Computed values

[GGA-PBEsol] Hf₂N (P4₂/mnm, No. 136): crystallographic density Dx = 13.62 g/cm³, average distance from each atom to its closest neighbor = 2.212 angstrom, unit cell dimension a = 5.295 angstrom, c-axis length = 3.225 angstrom, avg. NN distance at the Hf site (3 neighbors) = 2.220 angstrom
[GGA-PBEsol] La₂NiVO₆ (P4/mmm, No. 123): N(E) within ~0.2 eV of EF = 0.379 states/eV per atom, spin polarisation of the electronic states near the Fermi level = 50.95 %, largest atomic spin magnetic moment = 0.971 Bohr magnetons
[GGA-PBEsol] ZrGeSi (F222, No. 22): crystallographic density Dx = 6.283 g/cm³, average distance from each atom to its closest neighbor = 2.684 angstrom, unit cell dimension a = 5.140 angstrom, b = 8.731 angstrom, c-axis length = 9.042 angstrom, avg. NN distance at the Zr site (10 neighbors) = 2.852 angstrom
[GGA-PBEsol] KLaSn₂Te₆ (P4/mmm, No. 123): crystallographic density Dx = 5.408 g/cm³, average distance from each atom to its closest neighbor = 3.108 angstrom, unit cell dimension a = 5.428 angstrom, c-axis length = 12.31 angstrom, avg. NN distance at the Te site (2 neighbors) = 3.013 angstrom